Computed values

hydroxylated (101) face of α-cristobalite SiO₂ with 4.9 OH nm⁻² present as single silanols, band of the bend of OH bonded to Si (one mode per cell) at the reacting site after the step O-H* + Ir(EtCp)(cod) → O-Ir(cod)* + EtCpH (cod = 1,5-cyclooctadiene), lateral cell size 1.6 nm² | DFT (PBEsol) (remark: not checked against measurements; another conformer than in r2SCAN+rVV10; the product may have lower forms) | absolute IR intensity A per cell (E-field perpendicular to the surface): 26 km/mol